First-principles data

- aqueous etch step in which HF breaks the Si-N bond of Si(OH)<sub>2</sub>-NH in silicon nitride modeled as the ring cluster Si(OH)<sub>2</sub>NH(SiH<sub>2</sub>NH), 3 additional explicit waters, etchant concentration 1 mol/L, associative mechanism, alternative to the lowest-energy path located: DLPNO-CCSD(T)/CBS//B3LYP-D4 plus ωB97M-V/SMD solvation (remark: this method missed its lab check; ωB97M-V's Si-N barriers are far below those from measured etch rates) Gibbs energy barrier at 25 °C (largest rise from the reactants or any minimum reached first) 33.1 kJ/mol
- the aqueous oxidation of the Si-Ge bond of SiH2F-GeH3 (a cluster model of SiGe) by HO2⁻, 3 further explicit waters, etchant at 1 mol/L, multistep oxidation: PBE0-D3(BJ)/SMD//B3LYP-D4 (remark: this method missed its lab check; another path, with a much lower barrier, may be taken instead; ωB97M-V's barriers for Ge and SiGe are far above those from measured etch rates) Gibbs energy barrier at 25 °C (largest rise from the reactants or any minimum reached first) 24.1 kJ/mol, log10 of the Eyring rate per bond in s⁻¹ (25 °C, 1 mol/L of etchant) 8.6